First-principles data

L12 GaPt3(110) surface
functional: DFT-r2SCAN
surface energy: 1.84 J/m2

InAlN2 (P3m1)
functional: r²SCAN+rVV10
energy of formation: -0.79 eV/atom